DFT results

Crystal, Symmetry, Method, Band-gap shift per unit pressure [meV/GPa], Theoretical band-gap deformation potential dE_g/d ln V [eV], Theoretical volume deformation potential of the minimum direct band gap [eV], Incompressibility K [GPa]
BaGaO7ScZn3, P6_3mc, r²SCAN, 22.6, -3.11, -3.11, 138